{"compound": "low-density amorphous InGaZnO4 (5.53 g/cm³)", "system": "Zn atom (with a share of the trapped electrons; neighbours O at 1.92, 1.97 and 2.01 Å; nearest metal In at 2.70 Å; 4.62 Å from the defect) at interstitial H (charge -1; as a hydroxyl; nearest metals In at 2.5 Å, In at 2.7 Å, Ga at 2.9 Å, In at 3.0 Å and Ga at 3.0 Å)", "method": "DFT (r2SCAN)", "remark": "not checked against measurements; a learned potential made the glass; it may ionize in a larger cell; metals trap two of the electrons, and in HSE06 such forms are almost never as stable as charge +1; without the cell's charged background, about 0.2 eV higher per unit of positive charge; with the core hole its sign may differ", "initial-state contribution to the Zn 1s binding energy shift from the average over Zn atoms in the defect-free film [eV]": 0.30, "initial-state Zn 1s core-level binding energy shift relative to the same atom in the defect-free structure [eV]": 0.64}